First-principles data

crystal & system & functional & remark & wave number (harmonic) [cm^-1] & vibrational wavenumber in the harmonic approximation with hydrogen exchanged for deuterium [cm^-1] \\
\hline
uncovered (0001) face of ruthenium & band of the umbrella of CH3 bonded to Pt (the higher in wavenumber of 2 such; one mode per cell) at the reacting site after the step Pt(MeCp)Me3 → C9H15Pt* + H* (Pt(MeCp)Me3 dissociates at a C-H bond of the ring's methyl), 1.0 nm² cell & r²SCAN+rVV10 & such values missed their lab check in r2SCAN+rVV10; the product may have lower forms & 1281 & 981 \\